Simulation summary

1. Au/Al(100) (single adatom): transition-state theory on PBEsol with r2SCAN+rVV10's prefactor (remark: the same calculation in r2SCAN+rVV10 missed its lab check on barriers; the prefactor is assumed, and may be tenfold off) exchange frequency per pathway with a surface atom at 25 °C 1.3e+06 s⁻¹, exchange frequency per pathway with a surface atom at 100 °C 2.5e+07 s⁻¹, exchange frequency per pathway with a surface atom at 250 °C 7.2e+08 s⁻¹, exchange frequency per pathway with a surface atom at 400 °C 4.6e+09 s⁻¹